Calculated properties

Q: What does HSE06 hybrid DFT give for Ag on Al's site in wurtzite AlN [P63mc] (charge +1, spin 3/2, about C3v symmetry, nucleus: N with 3 Al at 1.88 to 1.90 Å and 1 Ag at 2.12 Å, 2.12 Å from the atom with the most spin, mean of 3 alike)?
A: The principal component of A(¹⁴N) with the smallest absolute value is -1.66 MHz, the ¹⁴N principal hyperfine coupling constant (middle by magnitude) is -2.19 MHz, the largest-magnitude principal value of the ¹⁴N hyperfine tensor is 21.1 MHz and the core-polarization contribution to the ¹⁴N isotropic hyperfine coupling constant is -8.71 MHz.

Task: estimate the rev-vdW-DF2 result for the reaction Ru(EtCp)2* → Ru(EtCp)* + (EtCp)* on Al/Ru-terminated RuAl(110) (remark: the saddle is mainly another motion than the bond's breaking).
Answer: length of the breaking Ru-C bond in the transition state 2.25 Å, abs(ν_imag) at the TS, rigid slab 43 cm-1, transition-state net Bader charge of the adsorbate -0.23 e and ZPVE correction to the forward barrier height -0.12 eV

Task: estimate the r2SCAN+rVV10 result for a C atom (in C5HF6O2; bonded to H and 2 C) of reacted hexafluoroacetylacetone (enol) (split into C5HF6O2 (on Hf and O) and H (on O)) on bare (001) surface of monoclinic HfO2 (adsorbate coverage of 0.95 per nm²) (remark: the surface is metastable, as it has a lower form; other products may be lower).
Answer: carbon–hydrogen bond length 1.08 Å, shortest C–C bond length 1.34 Å, C-C bond length (max) 1.51 Å and height along the surface normal, measured from the adsorbate-free slab's topmost heavy atom 2.1 Å

Q: What does r2SCAN+rVV10 give for a supported Re_5 cluster on a single layer of WS2 (lowest-energy geometry found, no chemical reaction with the support) (remark: this method missed its lab check; rests on an intact structure that is metastable against reacting with the surface)?
A: The reaction energy for dissociation into adsorbed fragments of 3 and 2 atoms is 5.34 eV.